Computed values

[HSE06] luzonite-type Ga0.75Al0.25As, Ti atom occupying a Ga lattice site, chemically ordered alloy, elemental reservoirs (Δμ_i = 0 for all species) (remark: a hybrid suits this metal reservoir poorly; not checked against measurements): formation energy with Fermi level in mid gap = 0.28 eV, most stable charge with Fermi level in mid gap = 0.00 e, formation energy with Fermi level at valence band top (charge +1) = -0.07 eV, formation energy with Fermi level at valence band top (charge 0) = 0.28 eV, formation energy with Fermi level at valence band top (charge -1) = 1.60 eV
[rev-vdW-DF2 with HSE06 band edges] Ge4Se3S [P-1], interstitial Na, an ordered alloy, with the pure elements as reservoirs (remark: a lower state may be missing; not checked against measurements): formation energy with Fermi level in mid gap = 0.29 eV, most stable charge with Fermi level in mid gap = 1 e
[HSE06] stibnite Sb2S3, Br atom occupying a S lattice site, Wyckoff position 4c, 3-fold coordinated by Sb, mean distance 2.75 Å, elemental reservoirs (remark: not checked against measurements): formation energy with Fermi level in mid gap = -0.37 eV, most stable charge with Fermi level in mid gap = 1 e, formation energy with Fermi level at valence band top (charge +1) = -1.29 eV, formation energy with Fermi level at valence band top (charge -1) = 1.67 eV
[rev-vdW-DF2 with HSE06 band edges] ceria (CeO2), Ar interstitial defect, μ_i = μ_i(pure element) for every species (remark: a lower state may be missing; not checked against measurements): formation energy with Fermi level in mid gap = 5.03 eV, most stable charge with Fermi level in mid gap = 0.00 e
[r2SCAN with HSE06 band edges] normal spinel MgAl2O4, Nb atom occupying a Mg lattice site, μ_i = μ_i(pure element) for every species (remark: not checked against measurements): formation energy with Fermi level in mid gap = 3.39 eV, most stable charge with Fermi level in mid gap = 2 e
[rev-vdW-DF2 with HSE06 band edges] zinc-blende ZnTe, Fe interstitial defect, μ_i = μ_i(pure element) for every species (remark: a lower state may be missing; the guest may have taken a host atom's site; not checked against measurements): formation energy with Fermi level in mid gap = 2.66 eV, most stable charge with Fermi level in mid gap = 0.00 e
[r2SCAN with HSE06 band edges] Zn2SnO4 [P4122], Gd on Sn's site, with the pure elements as reservoirs (remark: the guest's 4f shell is frozen; not checked against measurements): formation energy with Fermi level in mid gap = -2.16 eV, most stable charge with Fermi level in mid gap = -1 e
[HSE06] ordered In0.5Al0.5P [P-4m2], Ta atom occupying an In lattice site, μ_i = μ_i(pure element) for every species (remark: a hybrid suits this metal reservoir poorly; not checked against measurements): formation energy with Fermi level in mid gap = 1.60 eV, most stable charge with Fermi level in mid gap = 1 e, formation energy with Fermi level at valence band top (charge +2) = 0.04 eV, formation energy with Fermi level at valence band top (charge +1) = 0.47 eV, formation energy with Fermi level at valence band top (charge 0) = 1.64 eV, formation energy with Fermi level at valence band top (charge -1) = 3.91 eV
[r2SCAN with HSE06 band edges] HfZrO4 [P21], interstitial Au, an ordered alloy, with the pure elements as reservoirs (remark: a lower state may be missing; not checked against measurements): formation energy with Fermi level in mid gap = 6.95 eV, most stable charge with Fermi level in mid gap = 1 e
[r2SCAN+rVV10 with HSE06 band edges] rock-salt PbSe [Fm-3m], Ge on Se's site, with the pure elements as reservoirs (remark: not checked against measurements): formation energy with Fermi level in mid gap = 2.77 eV, most stable charge with Fermi level in mid gap = -2 e
[HSE06] rhombohedral Bi2Te3, Pd atom occupying a Bi lattice site, μ_i = μ_i(pure element) for every species (remark: a hybrid suits this metal reservoir poorly; not checked against measurements): formation energy with Fermi level in mid gap = 0.58 eV, most stable charge with Fermi level in mid gap = -1 e, formation energy with Fermi level at valence band top (charge +1) = 0.34 eV, formation energy with Fermi level at valence band top (charge 0) = 0.62 eV, formation energy with Fermi level at valence band top (charge -1) = 1.01 eV, formation energy with Fermi level at valence band top (charge -3) = 2.36 eV
[HSE06] monoclinic As2Se3, Be atom occupying an As lattice site, occupying the 4e lattice site, which has 3 selenium nearest neighbours at 2.42 Å on average, with atoms exchanged with the pure elemental phases (remark: not checked against measurements): formation energy with Fermi level in mid gap = -0.57 eV, most stable charge with Fermi level in mid gap = -1 e, formation energy with Fermi level at valence band top (charge +1) = -0.57 eV, formation energy with Fermi level at valence band top (charge -1) = 0.45 eV
[r2SCAN with HSE06 band edges] ordered In0.25Al0.75As [P-43m], N atom occupying an As lattice site, chemically ordered alloy, elemental reservoirs (Δμ_i = 0 for all species) (remark: not checked against measurements): formation energy with Fermi level in mid gap = 0.50 eV, most stable charge with Fermi level in mid gap = 0.00 e
[HSE06] ordered Mg0.75Cd0.25Te [P-43m], Ge atom occupying a Mg lattice site, chemically ordered alloy, elemental reservoirs (Δμ_i = 0 for all species) (remark: not checked against measurements): formation energy with Fermi level in mid gap = 2.79 eV, most stable charge with Fermi level in mid gap = 0.00 e, formation energy with Fermi level at valence band top (charge +2) = 0.93 eV, formation energy with Fermi level at valence band top (charge +1) = 1.69 eV, formation energy with Fermi level at valence band top (charge 0) = 2.79 eV
[rev-vdW-DF2 with HSE06 band edges] cubic SrTiO3 [Pm-3m], K on Ti's site, with the pure elements as reservoirs (remark: not converged with the cell's size; not checked against measurements): formation energy with Fermi level in mid gap = 10.42 eV, most stable charge with Fermi level in mid gap = -3 e
[r2SCAN with HSE06 band edges] Si2CN4 [Aea2], Nb atom occupying a C lattice site, μ_i = μ_i(pure element) for every species (remark: not converged with the cell's size; not checked against measurements): formation energy with Fermi level in mid gap = 1.16 eV, most stable charge with Fermi level in mid gap = 1 e
[r2SCAN with HSE06 band edges] GaAl3P4 [P-43m], Sb on P's site, an ordered alloy, with the pure elements as reservoirs (remark: not checked against measurements): formation energy with Fermi level in mid gap = 1.40 eV, most stable charge with Fermi level in mid gap = 0.00 e
[r2SCAN with HSE06 band edges] ordered Ga0.75Al0.25P [P-43m], Ge atom occupying an Al lattice site, chemically ordered alloy, elemental reservoirs (Δμ_i = 0 for all species) (remark: not checked against measurements): formation energy with Fermi level in mid gap = 1.61 eV, most stable charge with Fermi level in mid gap = 1 e
[r2SCAN with HSE06 band edges] tetragonal perovskite BaTiO3, Rh atom occupying a Ba lattice site, μ_i = μ_i(pure element) for every species (remark: the perfect host is probably unstable at 0 K; not checked against measurements): formation energy with Fermi level in mid gap = 7.19 eV, most stable charge with Fermi level in mid gap = 1 e
[rev-vdW-DF2 with HSE06 band edges] hawleyite (CdS), Ca atom occupying a Cd lattice site, μ_i = μ_i(pure element) for every species (remark: not checked against measurements): formation energy with Fermi level in mid gap = -2.48 eV, most stable charge with Fermi level in mid gap = 0.00 e
[r2SCAN with HSE06 band edges] MgZn3Se4 [P-43m], interstitial Ti, an ordered alloy, with the pure elements as reservoirs (remark: a lower state may be missing; not checked against measurements): formation energy with Fermi level in mid gap = 0.90 eV, most stable charge with Fermi level in mid gap = 2 e
[rev-vdW-DF2 with HSE06 band edges] zinc-blende CdTe [F-43m], Cl on Te's site, with the pure elements as reservoirs (remark: not checked against measurements): formation energy with Fermi level in mid gap = -0.72 eV, most stable charge with Fermi level in mid gap = 1 e
[HSE06] ordered Mg0.5Zn0.5Se [P-4m2], La atom occupying a Zn lattice site, chemically ordered alloy, elemental reservoirs (Δμ_i = 0 for all species) (remark: a hybrid suits this metal reservoir poorly; not checked against measurements): formation energy with Fermi level in mid gap = -1.87 eV, most stable charge with Fermi level in mid gap = 1 e, formation energy with Fermi level at valence band top (charge +1) = -3.34 eV
[r2SCAN with HSE06 band edges] rhombohedral perovskite LaAlO3, Fe interstitial defect, μ_i = μ_i(pure element) for every species (remark: a lower state may be missing; not checked against measurements): formation energy with Fermi level in mid gap = 4.91 eV, most stable charge with Fermi level in mid gap = 2 e
[r2SCAN+rVV10 with HSE06 band edges] ordered AlSb0.75As0.25 [P-43m], Se atom occupying an As lattice site, chemically ordered alloy, elemental reservoirs (Δμ_i = 0 for all species) (remark: not checked against measurements): formation energy with Fermi level in mid gap = -0.14 eV, most stable charge with Fermi level in mid gap = 1 e
[HSE06] Dy2O3 [Ia-3], Co on Dy's site, on the 8a site with 6 O neighbours at a mean 2.28 Å, with the pure elements as reservoirs (remark: a hybrid suits this metal reservoir poorly; the guest's 4f shell is frozen; not checked against measurements): formation energy with Fermi level in mid gap = 6.25 eV, most stable charge with Fermi level in mid gap = -1 e, formation energy with Fermi level at valence band top (charge +2) = 5.72 eV, formation energy with Fermi level at valence band top (charge +1) = 5.97 eV, formation energy with Fermi level at valence band top (charge 0) = 6.80 eV, formation energy with Fermi level at valence band top (charge -1) = 8.98 eV
[r2SCAN with HSE06 band edges] ordered Mg0.125Zn0.875Se [F-43m], Ag atom occupying a Mg lattice site, chemically ordered alloy, elemental reservoirs (Δμ_i = 0 for all species) (remark: not checked against measurements): formation energy with Fermi level in mid gap = 3.09 eV, most stable charge with Fermi level in mid gap = -1 e
[r2SCAN+rVV10 with HSE06 band edges] ordered In0.75Al0.25As [P-43m], Ir atom occupying an Al lattice site, chemically ordered alloy, elemental reservoirs (Δμ_i = 0 for all species) (remark: not checked against measurements): formation energy with Fermi level in mid gap = 2.77 eV, most stable charge with Fermi level in mid gap = 1 e
[r2SCAN with HSE06 band edges] cubic Sc2O3 [Ia-3], Gd on Sc's site, on the 24d site with 6 O neighbours at a mean 2.12 Å, with the pure elements as reservoirs (remark: the guest's 4f shell is frozen; not checked against measurements): formation energy with Fermi level in mid gap = 0.85 eV, most stable charge with Fermi level in mid gap = 0.00 e
[r2SCAN with HSE06 band edges] ordered AlSb0.125As0.875 [F-43m], In atom occupying an Al lattice site, ordered alloy, 16e site, CN = 4 (As), mean bond 2.48 Å, μ_i set to the pure elemental phases (remark: not checked against measurements): formation energy with Fermi level in mid gap = 0.44 eV, most stable charge with Fermi level in mid gap = 0.00 e
[HSE06] ordered Ga0.875Al0.125As [F-43m], P interstitial defect, chemically ordered alloy, elemental reservoirs (Δμ_i = 0 for all species) (remark: a lower state may be missing; not checked against measurements): formation energy with Fermi level in mid gap = 3.38 eV, most stable charge with Fermi level in mid gap = 1 e, formation energy with Fermi level at valence band top (charge +1) = 2.64 eV, formation energy with Fermi level at valence band top (charge 0) = 3.45 eV, formation energy with Fermi level at valence band top (charge -1) = 4.32 eV
[r2SCAN+rVV10 with HSE06 band edges] ordered InAs0.25P0.75 [P-43m], K interstitial defect, chemically ordered alloy, elemental reservoirs (Δμ_i = 0 for all species) (remark: a lower state may be missing; not checked against measurements): formation energy with Fermi level in mid gap = 1.06 eV, most stable charge with Fermi level in mid gap = 1 e